Calculations on Ta3Ni5 (Cmmm) with LDA (remark: doubtful: it includes the strain energy of another functional's geometry) yield a formation energy of -0.2 eV per atom.